Computed values

crystal, case, theory, remark, result
"Mo(110), with half a layer of O in threefold hollows (2×1)", "O atom (bonded to Ru, and to 3 Mo of the surface; one of 3 alike) of intact adsorbed RuO4, coverage 0.89 per nm²", r2SCAN ΔSCF on r2SCAN+rVV10 geometries, "not checked against measurements; partly dissociated, with a bond stretched by over 18%; at best metastable, as a reacted form is lower; a bond of the surface opens", "O 1s CLS vs. Ru-bonded O in gas-phase RuO4 (WF of the adsorbate-free surface added) -3.64 eV; O 1s binding-energy shift excluding final-state relaxation, relative to O bound to Ru in gaseous RuO4 and aligned to the vacuum level by adding the adsorbate-free work function -0.70 eV; final-state relaxation contribution to the O 1s chemical shift from oxygen bonded to ruthenium in the free RuO4 molecule, vacuum-referenced by adding the adsorbate-free surface's work function -2.94 eV"
reduced-density amorphous InGaZnO4 (ρ = 5.24 g cm⁻³), "O atom (neighbours Ga at 1.77 Å (which has 4 O), Zn at 1.96 Å (4 O), Zn at 1.99 Å (4 O); 3.01 Å from the defect) at an O vacancy holding one H (charge -1; as H on metal; the missing O was bonded to 2 Ga and 1 Zn; nearest metals Ga at 1.8 Å, Zn at 2.0 Å, Ga at 2.8 Å, Zn at 3.1 Å and Zn at 3.6 Å)", HSE06 ΔSCF on r2SCAN geometries, "not checked against measurements; a learned potential made the glass; it may ionize in a larger cell; metals trap two of the electrons, and in HSE06 such forms are almost never as stable as charge +1; without the cell's charged background, about 0.2 eV higher per unit of positive charge", "E_B(O 1s) − ⟨E_B(O 1s, defect-free film)⟩ -0.04 eV"